First-principles data

Compound & System & Functional & Remark & G_rel of intermediate 2 (adduct, 25 °C, reference: reactants at infinite separation) [kJ/mol] \\
\hline
aqueous reaction of water with the SiO2 model cluster Si(OH)2F-OSiH3 that breaks the Si–O bond & with 1 more explicit water, in pure H2O, adduct-forming associative path & ωB97M-V/SMD//B3LYP-D4 & this method missed its lab check; a structure keeps a stray imaginary mode & 52.7 \\